Formula & System & Method & Remark & Initial-state ΔBE(O 1s) vs. the O mean in the defect-free film [eV] & Initial-state ΔBE(O 1s) vs. the same atom without the defect [eV] \\
\hline
amorphous InGaZnO4 & O atom (of a hydroxyl; neighbours Ga at 1.89 Å (which has 5 O), In at 2.09 Å (5 O); H at 1.013 Å; 1.01 Å from the defect) at an O vacancy holding two H (charge +2; as one H on metal and a hydroxyl; the missing O was bonded to 2 In and 1 Zn; nearest metals In at 2.0 Å, In at 2.3 Å, Zn at 2.7 Å, Ga at 3.4 Å and Ga at 3.6 Å) & r2SCAN meta-GGA & not checked against measurements; a learned potential made the glass; the structure isn't a minimum in HSE06; without the cell's charged background, about 0.2 eV higher per unit of positive charge; with the core hole its sign may differ & 0.50 & 1.00 \\